Calculated properties

Task: estimate the r²SCAN result for Al1 Ga3 N3 P1 [#6].
Answer: lattice parameter along the a axis 5.426 angstrom, unit cell dimension b 3.321 angstrom and c-axis length 5.804 angstrom

Q: What does r²SCAN give for Cu replacing In (Cu_In) in indium monotelluride-II (1 in 16)?
A: The lattice parameter along the a axis is 6.184 angstrom, the mean distance between the dopant and its 6 nearest neighbours is 2.935 angstrom and the volume change per atom is -2.120 %.